Simulation summary

1. tetragonal Rb2TaNbO6 (P4/mmm): DFT-LDA bulk modulus B 209 GPa
2. tetragonal W5Co3Pt2 (P4/mmm), lattice fixed to that of Fe5Co3Pt2: DFT (PBEsol) electronic DOS in a window of about ±0.2 eV centered on the Fermi energy 1.127 states/eV per atom
3. tetragonal MgCdPb2O4 (P4mm), under an applied pressure of 4 GPa: r2SCAN+rVV10 calculated direct gap Eg,dir 1.614 eV
4. orthorhombic W3Re (Immm), under uniaxial strain of +0.8% in the [010] direction: EAM (force field) cell volume per atom 15 A^3/atom